Calculated properties

Calculations on a (100)-oriented surface of In2S2Se [C2] (d_slab = 14.8 Å) with rVV10 yield an ionization energy of 6.0 eV. With PBE, we obtain for a sheet of WSSe [R3m] (2 layers) (remark: doubtful) an ionization energy of 5.6 eV. With r2SCAN, we obtain for a (100)-oriented surface of Ga3NAs2 [Imm2] (d_slab = 7.6 Å) an ionization energy of 5.5 eV. Experimentally, GaN (P63mc) has an ionisation energy of 7.5 eV (p-type; sum of electron affinity and band gap). Calculations on a (110)-oriented surface of zinc-blende gallium mononitride [F-43m] (d_slab = 8.1 Å) with r2SCAN yield an ionization energy of 5.9 eV.